Calculated properties

ZnInGaO4 (space group R3m, #160), platinum substituting for gallium, ordered model, charge -1, Pt relaxed off the site by DFT-PBEsol (remark: its small supercell probably lowers the symmetry) → on-site IFC of Pt (softest axis) 10.6 eV/Å², intermediate principal value of the onsite force-constant tensor Φ_ii of the platinum atom 31.2 eV/Å², on-site force constant of Pt along the stiffest direction 35.5 eV/Å²